DFT results

At the r²SCAN+rVV10 level, the reaction O-H* + VO(OiPr)3 → O-VO(OiPr)2* + iPrOH (first ligand exchange) on OH-terminated α-Al<sub>2</sub>O<sub>3</sub>(0001) with a bridging-OH coverage of 15.3 per nm² (A = 1.37 nm² per surface cell) shows a V-O bond length of the newly formed bond in the product of 1.74 angstrom.